With r²SCAN, we obtain for Mg2Rh4SnGe in P4/mmm a free-carrier plasma frequency of 4.35 eV, a root-mean-square Fermi velocity of 5.29 ×10⁵ m/s, a ρ_0λ product of 17.5 ×10⁻¹⁶ Ω m², a lowest free-carrier plasma energy of 4.29 eV, a ħω_p (max) of 4.37 eV and a resistivity × MFP along the best axis of 16.9 ×10⁻¹⁶ Ω m².